Compound & Space group & Case & Theory & Bulk modulus [GPa] \\
\hline
MgCdZnSeS2 & C2, No. 5 & - & DFT-PBEsol & 61 \\
Nb4WC2N3 & P-6m2, No. 187 & - & DFT-PBEsol & 339 \\
Ta-Nb-Ni compound TaNbNi & Ima2, No. 46 & - & DFT-PBEsol & 221 \\
Sc-W-Al compound ScW2Al4 & I4/mmm, No. 139 & - & SevenNet-0 (machine-learned potential) & 145 \\
SrCo3AlGa & P63/mmc & - & SevenNet-0 (machine-learned potential) & 112 \\
rock-salt SnAs & Fm-3m & at 2 GPa & PET-OMAD-S (machine-learned potential) & 78 \\
Y2AuGe (yttrium gold germanide) & Amm2, No. 38 & - & PET-OMat-S (machine-learned potential) & 79 \\
Ti-Pt-Pd compound TiPt6Pd & P4/mmm, No. 123 & - & MACE-MPA-0 (machine-learned potential) & 238 \\
BePbSn2Te4 (beryllium lead tin telluride) & P2/m, No. 10 & - & PET-OMAD-S (machine-learned potential) & 48 \\
InGa2AlSb4 (indium gallium aluminum antimonide) & Amm2, No. 38 & - & DFT-PBEsol & 49 \\
K4Li4SeSTe2 & I4mm, No. 107 & - & PET-OMAD-S (machine-learned potential) & 22 \\
Ta2HfAl9 & Fmmm & - & MACE-MPA-0 (machine-learned potential) & 147 \\
SrRhAs & P63/mmc & - & HSE12s & 81 \\
Ag2SiTe3 & P21/c, No. 14 & - & DFT (r2SCAN) & 30 \\
Ba2Zn3 & R-3m & - & DFT-PBEsol & 25 \\
AgAl7 & P-1 & - & EAM (force field) & 88 \\
Sc3LiIn3Si2 (scandium lithium indium silicide) & P-62m, No. 189 & - & DFT-PBEsol & 77 \\
Hf4CN2 & I-4m2, No. 119 & - & DFT-PBEsol & 229 \\
SiGe3S8 & P1, No. 1 & - & rVV10 & 19 \\
BaLuB2O6 & R-3, No. 148 & - & DFT (r2SCAN) & 79 \\
LaGa2Sb (lanthanum gallium antimonide) & P4/mmm, No. 123 & - & DFT-PBEsol & 65 \\
La-Sc-Ga compound La2ScGa2 & Immm, No. 71 & - & DFT-PBEsol & 55 \\
Co2AgSn4 & R-3m & - & MACE-MPA-0 (machine-learned potential) & 84 \\
ZnCdGa4O8 (zinc cadmium gallium oxide) & F-43m, No. 216 & - & GFN1-xTB (tight binding) & 87 \\
La-Sc-Al compound LaScAl2 & Fm-3m, No. 225 & - & DFT-PBEsol & 64 \\
LiScRhSb (lithium scandium rhodium antimonide) & F-43m, No. 216 & - & DFT-PBEsol & 120 \\
Zn3Hg3Se2S4 & Cm, No. 8 & - & PET-MAD-S 1.6 (machine-learned potential) & 59 \\
Rb2Ca2H4ClF & I4/mmm & - & PET-MAD-S 1.6 (machine-learned potential) & 28 \\
WMoSSe3 & Pmn21 & - & rVV10 & 52 \\
LiSrAs (lithium strontium arsenide) & P-6m2, No. 187 & - & DFT-PBEsol & 41 \\
MgCd2ZnSe4 (magnesium cadmium zinc selenide) & R3m, No. 160 & - & HSE03 & 51 \\
Ba2AgO2F & R-3m, No. 166 & - & PET-OMAD-S (machine-learned potential) & 49 \\